Relaxed structures from a DFT study of Al(acac)Cl adsorbed on Al-terminated Ni2Al3(10-11)

They can include metastable forms and reference structures, such as a clean host or a free molecule. Learned potentials proposed many of the starting structures, and made any amorphous part.

A slab (Al61C5ClH7Ni30O2), relaxed in rev-vdW-DF2 with the first 50 atoms held:
106
Lattice="11.7163 0 0 -5.5533 10.3166 0 0 0 25" pbc="T T F"
Al 5.361 1.13 6
Al 1.908 3.193 6
Al -1.546 5.256 6
Al 6.716 7.32 6
Al 3.262 9.383 6
Al 2.685 0.572 6.107
Al 8.154 1.882 6.054
Al -0.769 2.635 6.107
Al 4.7 3.946 6.054
Al 7.493 4.698 6.107
Al 1.246 6.009 6.054
Al 4.039 6.762 6.107
Al -2.208 8.072 6.054
Al 0.585 8.825 6.107
Al 6.055 10.136 6.054
Ni 9.837 0.777 7.418
Ni 6.383 2.841 7.418
Ni 2.929 4.904 7.418
Ni -0.524 6.967 7.418
Ni -3.978 9.031 7.418
Ni 7.162 0.221 7.528
Ni 3.708 2.284 7.528
Ni 0.254 4.348 7.528
Ni -3.2 6.411 7.528
Ni 5.063 8.474 7.528
Al 2.598 0.427 8.839
Al -0.856 2.49 8.839
Al 7.407 4.553 8.839
Al 3.953 6.617 8.839
Al 0.499 8.68 8.839
Al 5.391 1.179 8.892
Al 8.184 1.932 8.946
Al 1.937 3.243 8.892
Al 4.73 3.995 8.946
Al -1.517 5.306 8.892
Al 1.276 6.059 8.946
Al 6.746 7.369 8.892
Al -2.178 8.122 8.946
Al 3.292 9.433 8.892
Al 6.085 10.185 8.946
Ni 7.074 0.074 10.257
Ni 3.62 2.138 10.257
Ni 0.166 4.201 10.257
Ni -3.287 6.264 10.257
Ni 4.975 8.328 10.257
Ni 0.945 1.582 10.366
Ni 9.207 3.645 10.366
Ni 5.753 5.708 10.366
Ni 2.299 7.771 10.366
Ni -1.155 9.835 10.366
Al 4.663 3.863 11.615
Al 1.196 5.926 11.648
Al 2.598 0.438 11.721
Al 8.105 1.784 11.652
Al 1.988 3.283 11.741
Al 7.417 4.573 11.7
Al -1.49 5.373 11.722
Al 3.974 6.644 11.694
Al 6.764 7.437 11.745
Al -2.267 7.98 11.698
Al 0.506 8.711 11.725
Al 6.005 10.063 11.652
Al 5.405 1.212 11.754
Al -0.812 2.539 11.767
Al 3.323 9.473 11.76
Ni 6.412 2.893 13.225
Ni 9.112 3.482 13.15
Ni 3.004 5.007 13.213
Ni 5.638 5.504 13.198
Ni 2.207 7.622 13.168
Ni -1.277 9.638 13.236
Ni 9.867 0.848 13.271
Ni 0.813 1.389 13.261
Ni -0.474 7.044 13.25
Ni -3.9 9.095 13.289
Al 4.457 3.576 14.344
Al 5.418 1.061 14.444
Al 1.751 3.283 14.398
Al -1.374 5.155 14.391
Al 1.187 5.85 14.439
Al 4.105 6.868 14.434
Al 6.744 7.279 14.422
Al 5.877 9.813 14.413
Al 2.742 0.709 14.466
Al 8.037 1.731 14.492
Al 7.464 4.644 14.461
Al 0.588 8.812 14.521
Al 3.191 9.412 14.461
Al -2.315 7.808 14.623
Al -0.857 2.54 14.652
O 7.61 4.633 16.344
O -1.471 4.868 16.26
C -1.345 3.41 16.545
Al -2.846 6.03 16.65
C 7.838 3.38 16.942
H 5.757 2.833 16.988
C 9.086 2.837 16.99
H 0.696 3.652 17.231
H 9.167 1.881 17.519
C -0.259 3.246 17.6
C 6.639 2.852 17.652
H -0.107 2.18 17.835
H 6.813 1.838 18.036
H 6.396 3.519 18.496
H -0.525 3.776 18.53
Cl -3.034 6.507 18.722

A slab (Al61C5ClH7Ni30O2), relaxed in rev-vdW-DF2 with the first 50 atoms held:
106
Lattice="11.7163 0 0 -5.5533 10.3166 0 0 0 25" pbc="T T F"
Al 5.361 1.13 6
Al 1.908 3.193 6
Al -1.546 5.256 6
Al 6.716 7.32 6
Al 3.262 9.383 6
Al 2.685 0.572 6.107
Al 8.154 1.882 6.054
Al -0.769 2.635 6.107
Al 4.7 3.946 6.054
Al 7.493 4.698 6.107
Al 1.246 6.009 6.054
Al 4.039 6.762 6.107
Al -2.208 8.072 6.054
Al 0.585 8.825 6.107
Al 6.055 10.136 6.054
Ni 9.837 0.777 7.418
Ni 6.383 2.841 7.418
Ni 2.929 4.904 7.418
Ni -0.524 6.967 7.418
Ni -3.978 9.031 7.418
Ni 7.162 0.221 7.528
Ni 3.708 2.284 7.528
Ni 0.254 4.348 7.528
Ni -3.2 6.411 7.528
Ni 5.063 8.474 7.528
Al 2.598 0.427 8.839
Al -0.856 2.49 8.839
Al 7.407 4.553 8.839
Al 3.953 6.617 8.839
Al 0.499 8.68 8.839
Al 5.391 1.179 8.892
Al 8.184 1.932 8.946
Al 1.937 3.243 8.892
Al 4.73 3.995 8.946
Al -1.517 5.306 8.892
Al 1.276 6.059 8.946
Al 6.746 7.369 8.892
Al -2.178 8.122 8.946
Al 3.292 9.433 8.892
Al 6.085 10.185 8.946
Ni 7.074 0.074 10.257
Ni 3.62 2.138 10.257
Ni 0.166 4.201 10.257
Ni -3.287 6.264 10.257
Ni 4.975 8.328 10.257
Ni 0.945 1.582 10.366
Ni 9.207 3.645 10.366
Ni 5.753 5.708 10.366
Ni 2.299 7.771 10.366
Ni -1.155 9.835 10.366
Al 4.661 3.866 11.642
Al 1.176 5.938 11.641
Al -2.245 7.98 11.648
Al 2.611 0.426 11.695
Al 8.098 1.777 11.681
Al -0.857 2.48 11.674
Al 1.977 3.299 11.723
Al 7.406 4.554 11.683
Al 3.969 6.663 11.714
Al 0.514 8.708 11.735
Al 3.317 9.483 11.734
Al 5.984 10.029 11.711
Al 5.409 1.23 11.761
Al 6.788 7.414 11.77
Al -1.508 5.325 11.854
Ni 0.879 1.415 13.13
Ni 9.116 3.474 13.15
Ni 9.88 0.871 13.224
Ni 3.017 5.001 13.228
Ni 5.634 5.566 13.181
Ni 2.172 7.576 13.205
Ni -1.257 9.635 13.201
Ni 6.482 2.918 13.292
Ni -0.503 7.035 13.325
Ni -3.975 9.165 13.319
Al 2.769 0.649 14.436
Al 5.449 1.075 14.44
Al -0.644 2.694 14.404
Al 1.992 3.17 14.376
Al 4.597 3.687 14.412
Al 7.546 4.874 14.383
Al 1.062 5.648 14.385
Al -2.459 7.753 14.395
Al 3.26 9.41 14.398
Al 4.019 6.817 14.498
Al 6.559 7.445 14.459
Al 0.618 8.846 14.5
Al 8.127 1.774 14.619
Al -1.586 5.201 14.721
Al 5.948 10.171 14.733
O -0.608 2.307 16.234
O 8.493 2.153 16.439
C 11.217 0.858 16.598
Al 9.797 3.498 16.767
H 1.618 1.061 17.058
C 9.961 0.412 17.242
C 8.736 0.982 17.212
H 6.671 0.421 17.372
C 0.687 0.727 17.547
H -4.733 9.993 17.848
H 4.499 9.835 17.868
C 7.555 0.569 18.017
H 0.545 1.339 18.454
H 2.202 9.954 18.561
H 7.305 1.36 18.744
Cl -1.976 3.884 18.866

A slab (Al61C5ClH7Ni30O2), relaxed in rev-vdW-DF2 with the first 50 atoms held:
106
Lattice="11.7163 0 0 -5.5533 10.3166 0 0 0 25" pbc="T T F"
Al 5.361 1.13 6
Al 1.908 3.193 6
Al -1.546 5.256 6
Al 6.716 7.32 6
Al 3.262 9.383 6
Al 2.685 0.572 6.107
Al 8.154 1.882 6.054
Al -0.769 2.635 6.107
Al 4.7 3.946 6.054
Al 7.493 4.698 6.107
Al 1.246 6.009 6.054
Al 4.039 6.762 6.107
Al -2.208 8.072 6.054
Al 0.585 8.825 6.107
Al 6.055 10.136 6.054
Ni 9.837 0.777 7.418
Ni 6.383 2.841 7.418
Ni 2.929 4.904 7.418
Ni -0.524 6.967 7.418
Ni -3.978 9.031 7.418
Ni 7.162 0.221 7.528
Ni 3.708 2.284 7.528
Ni 0.254 4.348 7.528
Ni -3.2 6.411 7.528
Ni 5.063 8.474 7.528
Al 2.598 0.427 8.839
Al -0.856 2.49 8.839
Al 7.407 4.553 8.839
Al 3.953 6.617 8.839
Al 0.499 8.68 8.839
Al 5.391 1.179 8.892
Al 8.184 1.932 8.946
Al 1.937 3.243 8.892
Al 4.73 3.995 8.946
Al -1.517 5.306 8.892
Al 1.276 6.059 8.946
Al 6.746 7.369 8.892
Al -2.178 8.122 8.946
Al 3.292 9.433 8.892
Al 6.085 10.185 8.946
Ni 7.074 0.074 10.257
Ni 3.62 2.138 10.257
Ni 0.166 4.201 10.257
Ni -3.287 6.264 10.257
Ni 4.975 8.328 10.257
Ni 0.945 1.582 10.366
Ni 9.207 3.645 10.366
Ni 5.753 5.708 10.366
Ni 2.299 7.771 10.366
Ni -1.155 9.835 10.366
Al 8.114 1.805 11.65
Al 1.199 5.928 11.64
Al -2.242 8.004 11.624
Al 2.62 0.448 11.703
Al -0.85 2.546 11.739
Al 1.958 3.292 11.719
Al 4.646 3.865 11.665
Al 7.403 4.538 11.735
Al -1.488 5.36 11.745
Al 6.799 7.424 11.716
Al 0.515 8.694 11.708
Al 5.989 10.042 11.658
Al 5.428 1.225 11.798
Al 3.996 6.678 11.766
Al 3.296 9.473 11.766
Ni 0.821 1.427 13.12
Ni 9.896 0.819 13.236
Ni 2.938 4.978 13.18
Ni 5.647 5.531 13.165
Ni 2.234 7.572 13.221
Ni -3.925 9.152 13.243
Ni -1.287 9.61 13.239
Ni 9.068 3.445 13.256
Ni -0.463 7.075 13.255
Ni 6.44 2.954 13.558
Al 6.488 7.465 14.35
Al -2.511 7.606 14.315
Al 2.696 0.722 14.439
Al 7.961 1.367 14.376
Al 1.723 3.24 14.38
Al 7.667 5.05 14.428
Al -1.389 5.159 14.415
Al 1.136 5.828 14.426
Al 0.742 8.963 14.421
Al 3.492 9.182 14.444
Al 5.274 1.068 14.482
Al -0.82 2.58 14.54
Al 4.34 3.663 14.453
Al 6.009 10.039 14.513
Al 4.005 6.517 14.729
Al 6.347 3.256 16.132
O 4.732 4.117 16.231
O 7.371 4.761 16.301
C 4.439 5.536 16.583
H 2.388 5.035 17.095
C 6.938 5.849 17.084
C 5.63 6.186 17.172
H -2.843 6.779 17.165
C 3.267 5.514 17.556
Cl 6.827 1.968 17.773
H 2.989 6.54 17.841
C 8.051 6.488 17.841
H 5.411 7.058 17.795
H 7.702 7.376 18.384
H 3.517 4.949 18.472
H 8.473 5.77 18.564

A slab (Al61C5ClH7Ni30O2), relaxed in rev-vdW-DF2 with the first 50 atoms held:
106
Lattice="11.7163 0 0 -5.5533 10.3166 0 0 0 25" pbc="T T F"
Al 5.361 1.13 6
Al 1.908 3.193 6
Al -1.546 5.256 6
Al 6.716 7.32 6
Al 3.262 9.383 6
Al 2.685 0.572 6.107
Al 8.154 1.882 6.054
Al -0.769 2.635 6.107
Al 4.7 3.946 6.054
Al 7.493 4.698 6.107
Al 1.246 6.009 6.054
Al 4.039 6.762 6.107
Al -2.208 8.072 6.054
Al 0.585 8.825 6.107
Al 6.055 10.136 6.054
Ni 9.837 0.777 7.418
Ni 6.383 2.841 7.418
Ni 2.929 4.904 7.418
Ni -0.524 6.967 7.418
Ni -3.978 9.031 7.418
Ni 7.162 0.221 7.528
Ni 3.708 2.284 7.528
Ni 0.254 4.348 7.528
Ni -3.2 6.411 7.528
Ni 5.063 8.474 7.528
Al 2.598 0.427 8.839
Al -0.856 2.49 8.839
Al 7.407 4.553 8.839
Al 3.953 6.617 8.839
Al 0.499 8.68 8.839
Al 5.391 1.179 8.892
Al 8.184 1.932 8.946
Al 1.937 3.243 8.892
Al 4.73 3.995 8.946
Al -1.517 5.306 8.892
Al 1.276 6.059 8.946
Al 6.746 7.369 8.892
Al -2.178 8.122 8.946
Al 3.292 9.433 8.892
Al 6.085 10.185 8.946
Ni 7.074 0.074 10.257
Ni 3.62 2.138 10.257
Ni 0.166 4.201 10.257
Ni -3.287 6.264 10.257
Ni 4.975 8.328 10.257
Ni 0.945 1.582 10.366
Ni 9.207 3.645 10.366
Ni 5.753 5.708 10.366
Ni 2.299 7.771 10.366
Ni -1.155 9.835 10.366
Al 4.68 3.861 11.622
Al 1.197 5.931 11.638
Al 5.993 10.073 11.642
Al 2.597 0.449 11.706
Al 5.407 1.228 11.727
Al 8.099 1.781 11.697
Al 1.993 3.291 11.73
Al 7.427 4.591 11.736
Al 3.974 6.634 11.69
Al -2.26 7.986 11.652
Al 0.517 8.717 11.732
Al -0.823 2.537 11.77
Al -1.491 5.347 11.778
Al 6.759 7.429 11.76
Al 3.326 9.469 11.761
Ni 6.438 2.888 13.206
Ni 9.109 3.495 13.172
Ni 3.023 5.005 13.217
Ni 5.648 5.506 13.23
Ni 2.199 7.599 13.18
Ni -1.274 9.65 13.189
Ni 9.846 0.863 13.28
Ni 0.807 1.387 13.254
Ni -0.478 7.034 13.282
Ni -3.929 9.127 13.258
Al 2.759 0.699 14.438
Al 5.457 1.054 14.384
Al 1.824 3.238 14.387
Al 4.504 3.578 14.353
Al 1.139 5.763 14.395
Al 4.12 6.909 14.419
Al 6.794 7.245 14.445
Al -2.355 7.822 14.439
Al 3.129 9.451 14.443
Al 5.832 9.786 14.386
Al -1.538 5.232 14.539
Al 0.571 8.808 14.514
Al -0.836 2.557 14.642
Al 7.431 4.6 14.59
Al 8.084 1.815 14.686
O -1.41 4.784 16.348
O 7.536 4.106 16.361
C 8.032 2.593 16.599
C -1.13 3.24 16.58
H 5.974 2.063 17.072
H 0.94 3.728 17.051
C 9.339 2.808 17.346
C 6.982 2.001 17.515
C 0.085 3.184 17.484
Al 8.857 4.732 17.457
H 0.39 2.135 17.635
H 7.206 0.938 17.697
H 9.533 2.056 18.118
H 6.955 2.521 18.491
H -0.129 3.625 18.475
Cl -3.276 6.47 18.595

A slab (Al61C5ClH7Ni30O2), relaxed in rev-vdW-DF2 with the first 50 atoms held:
106
Lattice="11.7163 0 0 -5.5533 10.3166 0 0 0 25" pbc="T T F"
Al 5.361 1.13 6
Al 1.908 3.193 6
Al -1.546 5.256 6
Al 6.716 7.32 6
Al 3.262 9.383 6
Al 2.685 0.572 6.107
Al 8.154 1.882 6.054
Al -0.769 2.635 6.107
Al 4.7 3.946 6.054
Al 7.493 4.698 6.107
Al 1.246 6.009 6.054
Al 4.039 6.762 6.107
Al -2.208 8.072 6.054
Al 0.585 8.825 6.107
Al 6.055 10.136 6.054
Ni 9.837 0.777 7.418
Ni 6.383 2.841 7.418
Ni 2.929 4.904 7.418
Ni -0.524 6.967 7.418
Ni -3.978 9.031 7.418
Ni 7.162 0.221 7.528
Ni 3.708 2.284 7.528
Ni 0.254 4.348 7.528
Ni -3.2 6.411 7.528
Ni 5.063 8.474 7.528
Al 2.598 0.427 8.839
Al -0.856 2.49 8.839
Al 7.407 4.553 8.839
Al 3.953 6.617 8.839
Al 0.499 8.68 8.839
Al 5.391 1.179 8.892
Al 8.184 1.932 8.946
Al 1.937 3.243 8.892
Al 4.73 3.995 8.946
Al -1.517 5.306 8.892
Al 1.276 6.059 8.946
Al 6.746 7.369 8.892
Al -2.178 8.122 8.946
Al 3.292 9.433 8.892
Al 6.085 10.185 8.946
Ni 7.074 0.074 10.257
Ni 3.62 2.138 10.257
Ni 0.166 4.201 10.257
Ni -3.287 6.264 10.257
Ni 4.975 8.328 10.257
Ni 0.945 1.582 10.366
Ni 9.207 3.645 10.366
Ni 5.753 5.708 10.366
Ni 2.299 7.771 10.366
Ni -1.155 9.835 10.366
Al 8.11 1.82 11.623
Al 4.651 3.866 11.64
Al -2.256 8 11.65
Al 2.645 0.459 11.739
Al 5.425 1.23 11.745
Al -0.847 2.52 11.703
Al 1.971 3.285 11.719
Al 7.412 4.574 11.708
Al 1.201 5.923 11.666
Al 0.486 8.669 11.733
Al 3.314 9.506 11.716
Al 6.003 10.033 11.658
Al -1.494 5.36 11.798
Al 3.987 6.684 11.766
Al 6.779 7.392 11.766
Ni 0.867 1.399 13.119
Ni 9.919 0.882 13.243
Ni 9.071 3.422 13.238
Ni 2.99 4.947 13.181
Ni 5.609 5.557 13.221
Ni 2.194 7.595 13.164
Ni -3.97 9.102 13.237
Ni 6.449 2.946 13.255
Ni -1.264 9.618 13.255
Ni -0.452 7.072 13.557
Al 7.887 1.395 14.313
Al 3.5 9.251 14.349
Al 5.2 1.224 14.415
Al -0.642 2.718 14.439
Al 2.036 3.054 14.38
Al 4.593 3.764 14.427
Al 7.541 4.903 14.421
Al 6.428 7.428 14.444
Al -2.571 7.658 14.376
Al 0.815 9.149 14.424
Al 2.66 0.502 14.54
Al -1.56 5.151 14.481
Al 1.168 5.558 14.455
Al 5.992 10.052 14.514
Al 3.839 6.616 14.73
Al -0.143 7.14 16.125
O 1.379 6.124 16.232
O 0.698 8.753 16.295
C 2.768 6.538 16.584
H 3.294 4.495 17.102
C 1.86 8.888 17.08
H 7.319 0.717 17.157
C 2.776 7.897 17.171
C 3.301 5.498 17.56
H 4.338 5.738 17.845
Cl -1.519 6.97 17.756
H 3.646 8.116 17.797
C 1.893 10.172 17.836
H 2.838 10.286 18.383
H 2.686 5.454 18.476
H 1.057 10.207 18.554
